First-principles data

| Formula | System | Functional | Remark | Ionization potential [eV] |
|---|---|---|---|---|
| ordered SnS<sub>0.5</sub>Se<sub>0.5</sub> | sheet, +2.4% uniaxial strain along the shortest lattice vector | rev-vdW-DF2 | doubtful | 4.51 |
| ordered Hf<sub>0.5</sub>Zr<sub>0.5</sub>S<sub>2</sub> | sheet | PBEsol | - | 6.33 |
| Cl<sub>2</sub>Pb | sheet | PBE | - | 7.34 |
| GeSSe | sheet | PBE | doubtful | 6.05 |
| HfSnN2Cl2 | sheet | HSE06 | doubtful | 7.70 |
| ordered InTe<sub>0.5</sub>Se<sub>0.5</sub> | sheet | PBEsol | doubtful | 5.32 |
| CaCl<sub>2</sub> | sheet, uniaxial strain of -1.5% in the sheet plane, transverse to the shortest primitive vector | HSE06@PBE | - | 9.21 |
| Bi2Al2As3I3 | sheet, on the lattice of Bi2Al2As3Br3 | optB86b-vdW | doubtful | 5.09 |
| MoS2 | sheet, +4% biaxial strain in its plane | PBE | - | 5.68 |
| ZrSSe | sheet, +1% biaxial strain in its plane | r²SCAN | doubtful | 6.24 |
| S<sub>2</sub>Sn | sheet, +4% uniaxial strain along the shortest lattice vector | r²SCAN+D3(BJ) | - | 7.15 |
| ordered Bi<sub>2</sub>Se<sub>0.5</sub>Te<sub>2.5</sub> | sheet, uniaxially strained by +2% along a shortest lattice vector, transverse dimensions unchanged | PBEsol+D3 | doubtful | 5.72 |
| MoSSe | sheet | LDA | doubtful | 6.23 |
| SSeSn | sheet, under an in-plane biaxial strain of +1.2% | PBEsol | doubtful | 6.14 |
| BrGe<sub>2</sub>P | sheet, under an in-plane biaxial strain of +1% | PBEsol | - | 5.46 |
| MoS<sub>3</sub> | sheet | PBE | - | 6.53 |
| GeO<sub>2</sub>Pb | sheet | r²SCAN | - | 4.80 |
| Cl<sub>6</sub>Mg<sub>2</sub>Zn | sheet | HSE06@PBE | - | 9.03 |
| BrCrO | sheet, under an in-plane biaxial strain of -3% | PBEsol | - | 4.82 |
| ordered Ga<sub>2</sub>Se<sub>1.5</sub>Te<sub>1.5</sub> | sheet | r²SCAN | doubtful | 5.12 |
| ZrSnS4 | sheet, +2% uniaxial strain in its plane, at right angles to a shortest lattice vector | PBEsol | - | 6.41 |
| MoS<sub>7</sub>TeW<sub>3</sub> | sheet, under an in-plane biaxial strain of +2.4% | revTPSS | doubtful | 5.17 |
| InS | sheet | PBEsol | - | 6.41 |
| ordered Mg<sub>0.5</sub>Cd<sub>0.5</sub>Br<sub>2</sub> | sheet | PBE0 | - | 8.32 |
| ordered W<sub>0.25</sub>Mo<sub>0.75</sub>O<sub>3</sub> | sheet, under an in-plane biaxial strain of -1% | PBE | doubtful | 8.53 |
| CaH<sub>4</sub>O<sub>4</sub>Zn | sheet, under an in-plane biaxial strain of -0.5% | HSE06@PBE | - | 5.94 |
| BiSbSe3 | sheet, +1.2% biaxial strain in its plane | HSE06 | doubtful | 6.25 |
| GaTe | sheet, uniaxial strain of +1% in the sheet plane, transverse to the shortest primitive vector | HSE06 | - | 5.72 |
| Bi3SbTe6 | sheet, +2.4% uniaxial strain along a shortest lattice vector | HSE06@PBE | - | 5.58 |
| BiI<sub>6</sub>Sb | sheet, uniaxially strained by +2% along a shortest lattice vector, transverse dimensions unchanged | HSE06 | - | 6.89 |
| BiBrS | sheet, under an in-plane biaxial strain of -1.5% | PBEsol | - | 6.59 |
| S<sub>2</sub>W | sheet, under an in-plane biaxial strain of +3% | PBE | - | 5.54 |